Calculated properties

DFT (PBEsol) run on Ag2NiSn [P3m1] finished: formation energy = 0.13 eV per atom
HSE06 hybrid DFT run on Cd4HgS4Te [Cm] finished: theoretical band gap = 1.00 eV
DFT (PBEsol) run on HfFeCoSi [P4_222] finished: density = 10.54 g/cm³, mean distance to the nearest neighbour = 2.476 Å, lattice constant a = 5.926 Å, lattice constant c = 5.767 Å, mean distance from the Hf site to its first shell of neighbours = 2.697 Å
PBEsol0 run on InGaMgO4 [R3m] finished: theoretical band gap = 4.33 eV
DFT-LDA run on SeS (selenium monosulfide) [P1] (remark: doubtful) finished: hole mass (harmonic mean over directions) = 0.753 m_e
DFT (PBEsol) run on Ni3In2Sn3 [R-3m] finished: volume = 18.5 Å³ per atom
PET-OMat-S (machine-learned potential) run on Ni2Mo2AgCu3 [P4mm] finished: formation energy = 0.10 eV per atom
DFT (PBEsol) run on K2HgCl4 [C2/m] finished: lattice constant b = 4.159 Å, lattice constant c = 7.950 Å, density = 3.498 g/cm³, mean distance to the nearest neighbour = 2.746 Å, β of the conventional cell = 120.3 °
DFT-LDA run on Mo2S3Se [R3m] finished: theoretical smallest direct gap = 1.042 eV
DFT (PBEsol) run on ScHfTaO6 [P-31c] finished: hole mass (harmonic mean over directions) = 1.088 m_e, shear modulus (Hill average) = 89.38 GPa, Young's modulus (Hill average) = 229.8 GPa, elastic constant C11 = 358.1 GPa, elastic constant C12 = 165.8 GPa
PBEsol+SOC run on cubic Laves phase EuRh2, under biaxial strain of -3.6% in the (001) plane finished: magnetic moment = 2.08 μB per atom
EAM (force field) run on MoWCo3 [Cc] finished: shear modulus (Hill average) = 96.76 GPa, Young's modulus (Hill average) = 258.2 GPa, Poisson's ratio (Hill average) = 0.334, longitudinal speed of sound in a polycrystal = 5.732 km/s, transverse speed of sound in a polycrystal = 2.860 km/s, elastic Debye temperature = 408.2 K